Calculated properties

r2SCAN+rVV10 run on PbGe5Se6 (P-62m) (remark: doubtful: the cell and its end members may not have kept one structure) finished: alloy formation enthalpy from the P63/mmc parent compounds PbSe and GeSe = 14.51 meV atom⁻¹